Computed values

We ran PBEsol on the band of the bend of OH bonded to Si (the lower in wavenumber of 2 such; 2 modes per cell) at the reacting site before the step Ta-O-H* + HfCl4 → Ta-O-HfCl3* + HCl (earlier: TaCl5 binds at O-H and loses Cl as HCl, then H2O replaces the grafted group's Cl with OH, releasing HCl (four times)) on α-cristobalite SiO2(101) with 4.9 single silanols per nm² (1.6 nm² cell) (remark: not checked against measurements) and found that its IR intensity per cell with the field normal to the surface is 70 km/mol.